{"formula": "CuGe₂As₃", "sg": "#9", "xc": "r²SCAN", "energy of formation [eV/atom]": -0.06}